Simulation summary

- monoclinic Rh4Pt3Zn (C2/m): r²SCAN g(EF) 1.28 per eV per atom
- tetragonal La5YMg2 (I4/mmm): r²SCAN g(EF) 1.22 per eV per atom